Computed values

crystal & space group & case & method & remark & result & experimental value \\
\hline
ordered chalcopyrite ZnSnP2 & - & - & DFT-PBE & - & calculated band gap Eg 0.69 eV & band gap = 1.66 eV (298 K, direct) \\
TiFeSb & F-43m & - & SevenNet-0 (machine-learned potential) & - & arithmetic mean of the Voigt and Reuss shear moduli 48.89 GPa; E_Hill 130.4 GPa; C11 207.9 GPa; C12 92.33 GPa; C44 43.72 GPa; Voigt-Reuss-Hill Poisson ratio ν_VRH 0.334 & - \\
In2GaAlO6 & R3 & under uniaxial strain of -1.5% in the [11-20] direction & HSE06@PBE & - & calculated Eg^dir 3.807 eV & - \\
In3ScN4 & P3m1 & - & SevenNet-l3i5 (machine-learned potential) & - & bulk modulus B 124 GPa & - \\
Ti2SiGe & Pmmm & -0.5% isotropic strain within the (001) plane & DFT-PBE & - & average DOS within approximately ±0.2 eV of the Fermi level 0.590 states/eV per atom & - \\
MgCdZn2S4 & P3m1 & -2% isotropic strain within the (0001) plane & DFT-PBEsol & - & energy relative to the unstrained structure 6.397 meV per atom; average of the two in-plane principal stresses (tension taken as positive) -2.448 GPa & - \\
In4Ga3As7 & R3m & R3m atomic arrangement with 14% mixed pairs & DFT-r2SCAN & - & calculated band gap Eg 0.00 eV & - \\
Sn2GeSiO8 & I-4 & +1.6% isotropic strain within the (110) plane & DFT-PBEsol & - & average electron effective mass 0.20 m0 & - \\
ZrWTe8 & P422 & -2% isotropic strain within the (110) plane & DFT-PBEsol & - & cell length a 6.449 angstrom; lattice constant c 6.744 angstrom; mass density 7.675 g cm⁻³; average nearest-neighbor distance 2.832 angstrom; shortest Zr–neighbor distance in the first coordination shell 2.927 angstrom; longest Zr bond length in the first coordination shell 2.929 angstrom & - \\
Ge2BiAsTe5 & P3m1 & lattice parameters set to Ge2SbAsTe5 values & optB88-vdW & - & calculated band gap Eg 0.15 eV & - \\
Pb2SSe & R-3m & under uniaxial strain of -1% in the [1-100] direction & DFT-PBE & - & average transverse strain 0.310 % & - \\
TeSiO4 & Cmmm & - & SevenNet-l3i5 (machine-learned potential) & without LO-TO splitting & maximum zone-center phonon frequency (no LO-TO splitting) 746 cm^-1 & - \\
FePtPd6 & P4/mmm & - & EAM (force field) & - & mean atomic volume 14.3 Å³ per atom & - \\
GeSiO4 & P321 & under uniaxial strain of -1% in the [0001] direction & DFT-PBEsol & - & calculated band gap Eg 3.60 eV & - \\
cubic CaTiO3 & Pm-3m & - & MACE-MPA-0+D3(BJ) (machine-learned potential) & - & frequency of the lowest Γ-point optical mode (negative values denote imaginary frequencies) -113.9 cm^-1 & - \\
SnSi2O6 & C2 & under uniaxial strain of +1% in the [100] direction & DFT-PBE & - & cell length a 9.456 angstrom; unit-cell parameter b 4.957 angstrom; lattice constant c 5.746 angstrom; mass density 3.340 g cm⁻³; average nearest-neighbor distance 1.669 angstrom; shortest Si–neighbor distance in the first coordination shell 1.630 angstrom & - \\